Simulation summary

the (100) Mg₄Ag₃ surface (I4/mmm) (5.0 Å film) was studied in HISS, where its calculated band gap equals 0.00 eV.

Within HSEsol+SOC, the (100) surface of Ir2PdSi2 (P4/mbm) (14.0 Å film) is found to have a calculated band gap of 0.00 eV.

Within r2SCAN, a (001) film of Sc3BiTe2 (about 12 Å thick (on the ordered crystal's own axes), with Se for the outermost Te) is found to have a calculated band gap of 0.00 eV.

The (100) surface of tetragonal zircon BiVO4 (I41/amd) (7.3 Å film) was studied in r2SCAN, where its calculated band gap equals 3.43 eV.

Within HSE06, Sc2HfGe2 (P4/mbm) is found to have a calculated band gap of 0.00 eV.

Within HISS, the (100) LaPt₂Ge surface (Pnma) (3.8 Å film) is found to have a calculated band gap of 0.00 eV.

Within HSE06, Ba4Sn3TeS12 (Pm) is found to have a calculated band gap of 1.42 eV.

Within HISS, the (101̄0) MgCu₃Ga₂ surface (P6₃/mmc) (10.8 Å film) is found to have a calculated band gap of 0.00 eV.

Within HSE06+D3, Hf₂ZrPt₂Se₁₀ (Cm) is found to have a calculated band gap of 1.05 eV.

Within HISS, the (001) PtSbAs surface (P2₁/c) (6.3 Å film) is found to have a calculated band gap of 0.00 eV.

the (101̄0) BaMo₃Se₃ surface (P6₃/m) (7.7 Å film) was studied in HSE06, where its calculated band gap equals 0.00 eV.

the (110) Rb₃As₂ surface (C2/c) (12.6 Å film) was studied in N12, where its calculated band gap equals 0.00 eV.

Experiment gives bulk Ca2SnO4 (Pbam) a band gap of 5.05 eV. Within HSE06, the (100) Ca₂SnO₄ surface (Pbam) (5.7 Å film) is found to have a calculated band gap of 2.77 eV.

Within HSE06, the (101) surface of Ra2TeH2 (I4/mmm) (8.5 Å film) is found to have a calculated band gap of 2.41 eV.

Within r2SCAN, the (110) surface of Hf4Ru5Sn (P4/mmm) (9.1 Å film) is found to have a calculated band gap of 0.00 eV.

Al₂Ga₂P₃Sb (Cm) was studied in HSE06, where its calculated band gap equals 0.71 eV.

Within r2SCAN+rVV10, the (110) surface of Cu5Al4 (I4/mmm) (16.7 Å film) is found to have a calculated band gap of 0.00 eV.

Hf5ZrC3O2 (P1) was studied in HSE06, where its calculated band gap equals 0.00 eV.

Within HSE06, Ti2GaC (R3m) is found to have a calculated band gap of 0.00 eV.

Mg₂Ge₂SbAs₂P (C2) was studied in MS2, where its calculated band gap equals 1.15 eV.

Within r2SCAN, Ta₂MnCuPt₁₂ (I4/mmm) is found to have a calculated band gap of 0.00 eV.

Within PBEsol, the (110) Rh₃Cu₄ surface (I4/mmm) (7.5 Å film) is found to have a calculated band gap of 0.00 eV.

the (101) L10 VPt surface (6.6 Å film) was studied in HSE06, where its calculated band gap equals 0.00 eV.

Within HSE06, the (101̄0) Y₃ZnGa₃Ge₂ surface (P6̄2m) (6.1 Å film) is found to have a calculated band gap of 0.00 eV.

A (010)-oriented film of Tl₄InI₅ (about 10 Å thick, with Ag for the outermost In) was studied in HSE06, where its calculated band gap equals 2.59 eV.

ZrPd₂Au (I4/mmm) was studied in SCAN+rVV10, where its calculated band gap equals 0.00 eV.

Within r2SCAN, the (100) Nb₅Au surface (Cmmm) (6.9 Å film) is found to have a calculated band gap of 0.00 eV.

A (10-10) film of RhPdAs (about 11 Å thick (on the ordered crystal's own axes)) was studied in HISS, where its calculated band gap equals 0.00 eV.

Within HSE06, the (001) La₆ZnGa₅ surface (Immm) (7.9 Å film) is found to have a calculated band gap of 0.00 eV.

Within WC, Ta₃W₅ (R32) is found to have a calculated band gap of 0.00 eV.

Experimentally, bulk AgGaP2Se6 (α, orthorhombic, Pbca) has a band gap of 2.6 eV. Within HSE06+D3, a 2D form of AgGaP₂Se₆ (P3̄1c) (2 layers) is found to have a calculated band gap of 1.74 eV.

The (110) surface of CoPt4Pd (P4/mmm) (3.8 Å film) was studied in r2SCAN, where its calculated band gap equals 0.00 eV.